First-principles data

## ScGe₂ (scandium digermanide) (space group Cmcm), +1% (001) biaxial strain
r²SCAN results
maximum first-shell bond length around scandium: 3.102 Å
relative change in the (001) interplanar spacing: -0.613 %

## B1 Bi1 S4 Sr1 (space group C2/m)
PET-MAD-S 1.6 (machine-learned potential) results
ΔHf: -1.09 eV atom⁻¹